Simulation summary

## amorphous InGaO_x (In/Ga = 2/1), O atom (neighbours In at 2.04 Å (which has 5 O), In at 2.09 Å (6 O), In at 2.13 Å (5 O); 2.42 Å from the defect) at interstitial H (charge -1; as H on metal; nearest metals In at 1.8 Å, In at 2.0 Å, In at 3.0 Å, In at 3.4 Å and Ga at 3.5 Å)
LAK on r²SCAN geometries results
remark: such values missed their lab check; a learned potential made the glass; usually not the lowest form at this charge; includes a lasting rearrangement of the glass
quadrupole coupling C_Q of ¹⁷O: 6.33 MHz
field-gradient asymmetry η: 0.21

## isolated Cr adatom on Rh(111)
PBEsol results
remark: functionals disagree on its spin
distance to the nearest Rh atom (at its lowest site): 2.33 Å
height above the clean surface's outermost atom (at its lowest site): 1.71 Å
Bader charge (at its lowest site): 0.72 e
magnitude of its Hirshfeld spin moment (at its lowest site): 2.87 μB
energy in the hcp hollow less that in the fcc hollow: -0.110 eV

## transfer of one iodine atom from AlI<sub>3</sub>* to the surface, leaving AlI<sub>2</sub>*, on Al<sub>3</sub>Sc(111) (Al/Sc-terminated, 4.3 preadsorbed N(CH<sub>3</sub>)<sub>2</sub>/nm²), lateral cell area: 1.16 nm²
harmonic transition-state theory on optB88-vdW//rev-vdW-DF2 results
remark: the same calculation in rev-vdW-DF2 missed its lab check on clean surfaces' barriers; an adsorbed state may be short-lived; the layer rearranges into a higher form than its reference, and a lower one may exist; may be too fast, as any rise to the separated fragments isn't counted
log10 of the forward rate constant in s⁻¹ (200 °C): 5.8
log10 of the forward rate constant in s⁻¹ (300 °C): 7.1
log10 of the forward rate constant in s⁻¹ (400 °C): 7.9

## amorphous mixed oxide of indium, gallium and zinc in the atomic proportions 1:3:2, O atom (bonded to 1 Ga and 2 Zn; to 1 Ga and 3 Zn without the defect; 2.96 Å from the defect) at an O vacancy holding two H (charge 0; as two H on metals; the missing O was bonded to 2 Ga and 2 Zn; nearest metals Zn at 1.9 Å, Ga at 2.0 Å, Ga at 2.1 Å, Zn at 2.4 Å and Zn at 3.4 Å)
HSE06 on r²SCAN geometries results
remark: such values missed their lab check; a learned potential made the glass
quadrupole coupling C_Q of ¹⁷O: 3.92 MHz

## wurtzite GaN, Mn<sub>Ga</sub>–H<sub>i</sub> pair, charge state +1, S = 2, approximately Cs symmetry
DD-PBE0 on HSE06 geometries results
net spin on all the Ga atoms: 0.09 electrons
net spin on all the H atoms: 0.09 electrons
net spin on all the Mn atoms: 3.64 electrons
net spin on all the N atoms: 0.19 electrons

## gas-phase ion-pair formation e⁻ + Zr(NMe2)3(OSiH3) → Zr(NMe2)2(OSiH3)⁺ + NMe2⁻ + e⁻
ωB97M-V//ωB97X-D3(BJ) results
remark: not checked against measurements
thermochemical threshold energy at 0 K: 8.92 eV

## diamond-cubic Ge [Fd-3m], N on Ge's site next to a vacancy of Ge, at the measured lattice, charge 0, spin 1/2, about Cs symmetry, nucleus: Ge with 4 Ge at 2.44 to 2.47 Å, 4.17 Å from the atom with the most spin, mean of 2 alike
HSE06 results
remark: probably depends on the cell's size; sensitive to the k-mesh; rough, as it's sensitive to the k-mesh; the isotropic part lacks core polarization
principal ⁷³Ge hyperfine value (smallest in size): -4.77 MHz
principal ⁷³Ge hyperfine value (middle in size): -5.06 MHz
principal ⁷³Ge hyperfine value (largest in size): -12.2 MHz

## bare Ag(111) substrate, ordered monolayer of the phosphonic acid C7H9O3P (R-PO(OH)2 → RPO3H* + ½ H2, R = benzyl), Γ = 3.47 molecules nm⁻², 1/cell
rev-vdW-DF2 results
remark: not checked against measurements
reaction energy per molecule (from the uncoated surface and the gas, negative if favourable): -1.48 eV
reaction energy per area (from the uncoated surface and the gas, negative if favourable): -5.1 eV/nm²
work function of the uncoated surface: 4.81 eV

## amorphous mixed oxide of indium, gallium and zinc in the atomic proportions 1:2:1, O atom (bonded to 1 In, 1 Ga and 1 Zn; 2.66 Å from the defect) at interstitial H (charge -1; as H on metal; nearest metals In at 1.7 Å, Ga at 2.5 Å, Ga at 3.1 Å, Ga at 3.1 Å and In at 3.2 Å)
r2SCAN results
remark: such values missed their lab check; a learned potential made the glass; usually not the lowest form at this charge
quadrupole coupling C_Q of ¹⁷O: 4.27 MHz
field-gradient asymmetry η: 0.59

## cubic ZnS, Ba<sub>Zn</sub>
HSE06 results
lowest stable charge: 0.00 e

## transition state in the aqueous oxidation of the Si-H bond of Si(SiH3)3-H (a cluster model of silicon) by H2O2, 6 further explicit waters, etchant at 1 mol/L, one-step oxidation; at this point: Si-O forms, H-O forms, Si-H breaks and O-O breaks
ωB97M-V/SMD//B3LYP-D4 results
Si-H Wiberg bond order (bond to the leaving group): 0.69
intrinsic atomic orbital charge on the central Si: 0.32 e
intrinsic atomic orbital charge on the leaving H: -0.10 e
Si-O Wiberg bond order (forming bond): 0.39

## clean (0001) surface of ruthenium, one impact of a neutral 5 eV Cl atom, incidence along the surface normal, impact parameter 0.77 Å with respect to first-layer Ru and 1.30 Å with respect to Ru at 2.0 Å depth, surface temperature 0 K, depth counted downward from the top host atom
r²SCAN molecular dynamics results
remark: the total energy wasn't well conserved; one trajectory, not a mean
kinetic energy of the slab (at 1.3 fs): 0.00 eV
kinetic energy of the slab (at 11.3 fs): 0.01 eV
kinetic energy of the slab (at 20.7 fs): 0.01 eV
kinetic energy of the slab (at 31.6 fs): 0.82 eV
kinetic energy of the slab (at 33.6 fs): 1.49 eV
kinetic energy of the slab (at 48.2 fs): 2.77 eV